Calculated properties

DFT (r2SCAN) predicts that LiHF₂ (R3̄m, No. 166) has a zero-field quadrupolar resonance frequency ν_NQR for Li-7 of 0.000 MHz and a lithium-7 quadrupolar coupling of 0.000 MHz.